Relaxed structures from a DFT study of (CH3)3CNH2 adsorbed on Ir(111) precovered with 2.9 PF3 per nm²

They can include metastable forms and reference structures, such as a clean host or a free molecule. Learned potentials proposed many of the starting structures, and made any amorphous part.

A slab (C4F9H11Ir96NP3), relaxed in rev-vdW-DF2 with the first 64 atoms held:
124
Lattice="10.9144 0 0 -5.4572 9.4522 0 0 0 30" pbc="T T F"
Ir 1.364 0.788 6
Ir 4.093 0.788 6
Ir 6.822 0.788 6
Ir 9.55 0.788 6
Ir 0 3.151 6
Ir 2.729 3.151 6
Ir 5.457 3.151 6
Ir 8.186 3.151 6
Ir -1.364 5.514 6
Ir 1.364 5.514 6
Ir 4.093 5.514 6
Ir 6.822 5.514 6
Ir -2.729 7.877 6
Ir 0 7.877 6
Ir 2.729 7.877 6
Ir 5.457 7.877 6
Ir 0 0 8.228
Ir 2.729 0 8.228
Ir 5.457 0 8.228
Ir 8.186 0 8.228
Ir -1.364 2.363 8.228
Ir 1.364 2.363 8.228
Ir 4.093 2.363 8.228
Ir 6.822 2.363 8.228
Ir -2.729 4.726 8.228
Ir 0 4.726 8.228
Ir 2.729 4.726 8.228
Ir 5.457 4.726 8.228
Ir -4.093 7.089 8.228
Ir -1.364 7.089 8.228
Ir 1.364 7.089 8.228
Ir 4.093 7.089 8.228
Ir 0 1.575 10.456
Ir 2.729 1.575 10.456
Ir 5.457 1.575 10.456
Ir 8.186 1.575 10.456
Ir -1.364 3.938 10.456
Ir 1.364 3.938 10.456
Ir 4.093 3.938 10.456
Ir 6.822 3.938 10.456
Ir -2.729 6.301 10.456
Ir 0 6.301 10.456
Ir 2.729 6.301 10.456
Ir 5.457 6.301 10.456
Ir -4.093 8.665 10.456
Ir -1.364 8.665 10.456
Ir 1.364 8.665 10.456
Ir 4.093 8.665 10.456
Ir 1.364 0.788 12.684
Ir 4.093 0.788 12.684
Ir 6.822 0.788 12.684
Ir 9.55 0.788 12.684
Ir 0 3.151 12.684
Ir 2.729 3.151 12.684
Ir 5.457 3.151 12.684
Ir 8.186 3.151 12.684
Ir -1.364 5.514 12.684
Ir 1.364 5.514 12.684
Ir 4.093 5.514 12.684
Ir 6.822 5.514 12.684
Ir -2.729 7.877 12.684
Ir 0 7.877 12.684
Ir 2.729 7.877 12.684
Ir 5.457 7.877 12.684
Ir 0.006 0.007 14.911
Ir -1.35 2.355 14.903
Ir 1.361 2.353 14.91
Ir 4.095 2.36 14.894
Ir 6.829 2.369 14.916
Ir -2.726 4.72 14.911
Ir 0.012 4.727 14.882
Ir 2.736 4.737 14.914
Ir 5.472 4.718 14.92
Ir -4.091 7.089 14.894
Ir -1.355 7.103 14.905
Ir 1.371 7.087 14.9
Ir 4.085 7.075 14.918
Ir -2.72 9.447 14.905
Ir -0.005 9.442 14.908
Ir 2.735 9.443 14.883
Ir 8.187 1.549 17.055
Ir 2.753 1.59 17.064
Ir 5.471 1.575 17.065
Ir -1.335 3.948 17.055
Ir 1.37 3.935 17.064
Ir 4.104 3.915 17.071
Ir -2.721 6.298 17.058
Ir -0.01 6.275 17.056
Ir 5.479 6.304 17.075
Ir -4.089 8.634 17.067
Ir 1.392 8.681 17.064
Ir 4.099 8.66 17.065
Ir 6.829 3.937 17.213
Ir 0.007 1.569 17.305
Ir 2.724 6.298 17.314
Ir -1.355 8.664 17.309
P 0.014 1.542 19.449
N 7.261 3.848 19.353
H 8.114 4.424 19.415
P 2.461 6.354 19.442
H 7.583 2.878 19.469
H 5.438 5.859 19.533
P -1.357 8.737 19.451
H 4.581 3.355 19.651
F 1.018 6.49 20.071
F 0.229 0.19 20.23
F 3.166 0.307 20.212
F 9.633 2.006 20.248
F -0.031 9.091 20.234
F 1.045 2.421 20.253
F 2.907 5.13 20.333
F -1.752 7.456 20.291
F 3.156 7.49 20.292
C 6.392 4.184 20.544
C 5.994 5.651 20.466
H 6.879 6.305 20.477
H 5.548 2.186 20.586
C 5.203 3.231 20.552
H 5.351 5.919 21.316
H 4.571 3.416 21.431
C 7.261 3.949 21.79
H 8.159 4.586 21.773
H 7.578 2.897 21.862
H 6.686 4.196 22.694

A slab (C4F9H11Ir96NP3), relaxed in rev-vdW-DF2 with the first 64 atoms held:
124
Lattice="10.9144 0 0 -5.4572 9.4522 0 0 0 30" pbc="T T F"
Ir 1.364 0.788 6
Ir 4.093 0.788 6
Ir 6.822 0.788 6
Ir 9.55 0.788 6
Ir 0 3.151 6
Ir 2.729 3.151 6
Ir 5.457 3.151 6
Ir 8.186 3.151 6
Ir -1.364 5.514 6
Ir 1.364 5.514 6
Ir 4.093 5.514 6
Ir 6.822 5.514 6
Ir -2.729 7.877 6
Ir 0 7.877 6
Ir 2.729 7.877 6
Ir 5.457 7.877 6
Ir 0 0 8.228
Ir 2.729 0 8.228
Ir 5.457 0 8.228
Ir 8.186 0 8.228
Ir -1.364 2.363 8.228
Ir 1.364 2.363 8.228
Ir 4.093 2.363 8.228
Ir 6.822 2.363 8.228
Ir -2.729 4.726 8.228
Ir 0 4.726 8.228
Ir 2.729 4.726 8.228
Ir 5.457 4.726 8.228
Ir -4.093 7.089 8.228
Ir -1.364 7.089 8.228
Ir 1.364 7.089 8.228
Ir 4.093 7.089 8.228
Ir 0 1.575 10.456
Ir 2.729 1.575 10.456
Ir 5.457 1.575 10.456
Ir 8.186 1.575 10.456
Ir -1.364 3.938 10.456
Ir 1.364 3.938 10.456
Ir 4.093 3.938 10.456
Ir 6.822 3.938 10.456
Ir -2.729 6.301 10.456
Ir 0 6.301 10.456
Ir 2.729 6.301 10.456
Ir 5.457 6.301 10.456
Ir -4.093 8.665 10.456
Ir -1.364 8.665 10.456
Ir 1.364 8.665 10.456
Ir 4.093 8.665 10.456
Ir 1.364 0.788 12.684
Ir 4.093 0.788 12.684
Ir 6.822 0.788 12.684
Ir 9.55 0.788 12.684
Ir 0 3.151 12.684
Ir 2.729 3.151 12.684
Ir 5.457 3.151 12.684
Ir 8.186 3.151 12.684
Ir -1.364 5.514 12.684
Ir 1.364 5.514 12.684
Ir 4.093 5.514 12.684
Ir 6.822 5.514 12.684
Ir -2.729 7.877 12.684
Ir 0 7.877 12.684
Ir 2.729 7.877 12.684
Ir 5.457 7.877 12.684
Ir -1.358 2.363 14.88
Ir 1.37 2.372 14.913
Ir 4.098 2.361 14.881
Ir 6.82 2.37 14.902
Ir 0.008 4.721 14.912
Ir 2.726 4.715 14.905
Ir 5.469 4.718 14.919
Ir 8.181 4.718 14.914
Ir -4.084 7.084 14.886
Ir -1.36 7.095 14.913
Ir 1.367 7.083 14.879
Ir 4.098 7.093 14.92
Ir -2.717 9.446 14.916
Ir -0.009 9.449 14.903
Ir 5.453 9.445 14.924
Ir 2.731 9.45 14.908
Ir 1.382 8.65 17.049
Ir -0.006 1.575 17.068
Ir 2.748 1.571 17.065
Ir 5.457 1.573 17.069
Ir 8.21 1.565 17.05
Ir -1.352 3.922 17.066
Ir 4.104 3.924 17.068
Ir -2.728 6.301 17.067
Ir 0.02 6.296 17.068
Ir 2.73 6.307 17.059
Ir 5.474 6.298 17.073
Ir -4.081 8.653 17.07
Ir 4.116 8.654 17.222
Ir 1.378 3.932 17.316
Ir 6.836 3.922 17.316
Ir -1.345 8.656 17.317
N 3.727 8.743 19.365
H 8.78 0.233 19.469
P 6.881 3.778 19.453
P 1.373 4.003 19.457
H 2.93 8.096 19.459
P -1.243 8.647 19.457
H 5.794 6.938 19.564
H -4.531 9.428 19.595
F 7.493 2.494 20.158
F 0.016 3.834 20.249
F 1.875 5.301 20.213
F 0.119 8.297 20.189
F 3.896 0.509 20.27
F 2.217 2.959 20.284
F 5.534 3.816 20.275
F 7.669 4.849 20.3
F -2.164 7.67 20.287
C 0.313 0.088 20.506
H -0.09 1.113 20.519
H 4.373 6.346 20.477
C 5.188 7.085 20.477
C 4.652 8.507 20.539
H 5.838 6.889 21.343
H -4.488 9.416 21.38
H 8.827 0.261 21.841
H 2.957 7.973 21.817
C 3.788 8.696 21.797
H 4.399 8.538 22.697

A slab (C4F9H11Ir96NP3), relaxed in rev-vdW-DF2 with the first 64 atoms held:
124
Lattice="10.9144 0 0 -5.4572 9.4522 0 0 0 30" pbc="T T F"
Ir 1.364 0.788 6
Ir 4.093 0.788 6
Ir 6.822 0.788 6
Ir 9.55 0.788 6
Ir 0 3.151 6
Ir 2.729 3.151 6
Ir 5.457 3.151 6
Ir 8.186 3.151 6
Ir -1.364 5.514 6
Ir 1.364 5.514 6
Ir 4.093 5.514 6
Ir 6.822 5.514 6
Ir -2.729 7.877 6
Ir 0 7.877 6
Ir 2.729 7.877 6
Ir 5.457 7.877 6
Ir 0 0 8.228
Ir 2.729 0 8.228
Ir 5.457 0 8.228
Ir 8.186 0 8.228
Ir -1.364 2.363 8.228
Ir 1.364 2.363 8.228
Ir 4.093 2.363 8.228
Ir 6.822 2.363 8.228
Ir -2.729 4.726 8.228
Ir 0 4.726 8.228
Ir 2.729 4.726 8.228
Ir 5.457 4.726 8.228
Ir -4.093 7.089 8.228
Ir -1.364 7.089 8.228
Ir 1.364 7.089 8.228
Ir 4.093 7.089 8.228
Ir 0 1.575 10.456
Ir 2.729 1.575 10.456
Ir 5.457 1.575 10.456
Ir 8.186 1.575 10.456
Ir -1.364 3.938 10.456
Ir 1.364 3.938 10.456
Ir 4.093 3.938 10.456
Ir 6.822 3.938 10.456
Ir -2.729 6.301 10.456
Ir 0 6.301 10.456
Ir 2.729 6.301 10.456
Ir 5.457 6.301 10.456
Ir -4.093 8.665 10.456
Ir -1.364 8.665 10.456
Ir 1.364 8.665 10.456
Ir 4.093 8.665 10.456
Ir 1.364 0.788 12.684
Ir 4.093 0.788 12.684
Ir 6.822 0.788 12.684
Ir 9.55 0.788 12.684
Ir 0 3.151 12.684
Ir 2.729 3.151 12.684
Ir 5.457 3.151 12.684
Ir 8.186 3.151 12.684
Ir -1.364 5.514 12.684
Ir 1.364 5.514 12.684
Ir 4.093 5.514 12.684
Ir 6.822 5.514 12.684
Ir -2.729 7.877 12.684
Ir 0 7.877 12.684
Ir 2.729 7.877 12.684
Ir 5.457 7.877 12.684
Ir 0.006 0.011 14.912
Ir -1.35 2.354 14.909
Ir 1.363 2.357 14.906
Ir 4.093 2.362 14.892
Ir 6.827 2.373 14.919
Ir 0.01 4.726 14.885
Ir 2.735 4.741 14.916
Ir 5.468 4.722 14.915
Ir 8.187 4.718 14.913
Ir -4.09 7.09 14.89
Ir -1.355 7.096 14.898
Ir 1.373 7.085 14.902
Ir 4.086 7.085 14.902
Ir -2.719 9.446 14.905
Ir -0.01 9.438 14.914
Ir 2.731 9.45 14.891
Ir 2.762 1.583 17.062
Ir 5.463 1.57 17.06
Ir 8.191 1.558 17.069
Ir -1.344 3.949 17.06
Ir 1.373 3.94 17.064
Ir 4.098 3.919 17.07
Ir -2.727 6.292 17.056
Ir 0.006 6.269 17.061
Ir 5.484 6.307 17.061
Ir -4.097 8.637 17.062
Ir 1.38 8.682 17.062
Ir 4.099 8.666 17.063
Ir 6.821 3.923 17.221
Ir 0.016 1.575 17.306
Ir 2.739 6.305 17.308
Ir -1.361 8.649 17.317
P 0.17 1.642 19.443
N 6.993 4.178 19.39
P 2.736 6.469 19.445
P -1.487 8.421 19.446
H 8.012 4.288 19.502
H 6.605 5.125 19.512
H 6.898 1.426 19.564
H 4.64 2.738 19.57
F 1.581 1.664 20.15
F -0.446 2.869 20.238
F 4.112 6.553 20.23
F -0.85 7.156 20.151
F 2.049 7.699 20.159
F -2.897 8.329 20.158
F 10.439 0.497 20.317
F 2.077 5.334 20.322
F 4.596 0.058 20.401
C 7.154 1.957 20.495
C 4.979 3.228 20.498
C 6.497 3.329 20.549
H 8.246 2.036 20.566
H 4.514 4.22 20.562
H 6.802 1.344 21.337
H 4.618 2.628 21.345
C 6.934 4.073 21.821
H 8.029 4.175 21.865
H 6.483 5.077 21.869
H 6.609 3.513 22.71

A slab (F9Ir96P3), relaxed in rev-vdW-DF2 with the first 64 atoms held:
108
Lattice="10.9144 0 0 -5.4572 9.4522 0 0 0 30" pbc="T T F"
Ir 1.364 0.788 6
Ir 4.093 0.788 6
Ir 6.822 0.788 6
Ir 9.55 0.788 6
Ir 0 3.151 6
Ir 2.729 3.151 6
Ir 5.457 3.151 6
Ir 8.186 3.151 6
Ir -1.364 5.514 6
Ir 1.364 5.514 6
Ir 4.093 5.514 6
Ir 6.822 5.514 6
Ir -2.729 7.877 6
Ir 0 7.877 6
Ir 2.729 7.877 6
Ir 5.457 7.877 6
Ir 0 0 8.228
Ir 2.729 0 8.228
Ir 5.457 0 8.228
Ir 8.186 0 8.228
Ir -1.364 2.363 8.228
Ir 1.364 2.363 8.228
Ir 4.093 2.363 8.228
Ir 6.822 2.363 8.228
Ir -2.729 4.726 8.228
Ir 0 4.726 8.228
Ir 2.729 4.726 8.228
Ir 5.457 4.726 8.228
Ir -4.093 7.089 8.228
Ir -1.364 7.089 8.228
Ir 1.364 7.089 8.228
Ir 4.093 7.089 8.228
Ir 0 1.575 10.456
Ir 2.729 1.575 10.456
Ir 5.457 1.575 10.456
Ir 8.186 1.575 10.456
Ir -1.364 3.938 10.456
Ir 1.364 3.938 10.456
Ir 4.093 3.938 10.456
Ir 6.822 3.938 10.456
Ir -2.729 6.301 10.456
Ir 0 6.301 10.456
Ir 2.729 6.301 10.456
Ir 5.457 6.301 10.456
Ir -4.093 8.665 10.456
Ir -1.364 8.665 10.456
Ir 1.364 8.665 10.456
Ir 4.093 8.665 10.456
Ir 1.364 0.788 12.684
Ir 4.093 0.788 12.684
Ir 6.822 0.788 12.684
Ir 9.55 0.788 12.684
Ir 0 3.151 12.684
Ir 2.729 3.151 12.684
Ir 5.457 3.151 12.684
Ir 8.186 3.151 12.684
Ir -1.364 5.514 12.684
Ir 1.364 5.514 12.684
Ir 4.093 5.514 12.684
Ir 6.822 5.514 12.684
Ir -2.729 7.877 12.684
Ir 0 7.877 12.684
Ir 2.729 7.877 12.684
Ir 5.457 7.877 12.684
Ir 0.013 0.004 14.896
Ir 8.18 0.003 14.899
Ir -1.36 2.369 14.887
Ir 1.372 2.374 14.914
Ir 4.099 2.36 14.886
Ir 6.823 2.373 14.912
Ir 0.009 4.721 14.916
Ir 2.723 4.713 14.914
Ir 5.468 4.715 14.912
Ir 8.184 4.72 14.916
Ir -4.08 7.081 14.888
Ir -1.36 7.094 14.916
Ir 1.362 7.082 14.887
Ir 4.096 7.076 14.897
Ir -2.713 9.449 14.912
Ir -0.006 9.446 14.913
Ir 8.213 1.546 17.069
Ir -0.006 1.556 17.074
Ir 2.749 1.566 17.069
Ir 5.462 1.576 17.071
Ir -1.353 3.922 17.068
Ir 4.105 3.926 17.069
Ir -2.73 6.305 17.068
Ir 0.024 6.295 17.068
Ir 2.744 6.318 17.069
Ir 5.46 6.316 17.073
Ir -4.105 8.656 17.068
Ir 1.402 8.656 17.073
Ir 4.109 8.655 17.075
Ir 1.378 3.928 17.303
Ir 6.835 3.932 17.303
Ir -1.349 8.656 17.304
P 1.378 3.926 19.458
P 6.838 3.933 19.458
P -1.345 8.652 19.459
F 4.809 0.382 20.226
F 2.05 2.729 20.223
F 7.491 2.73 20.227
F 0.007 3.939 20.227
F 5.468 3.972 20.227
F 2.076 5.103 20.228
F 7.556 5.103 20.223
F -0.663 7.46 20.223
F -2.711 8.659 20.232
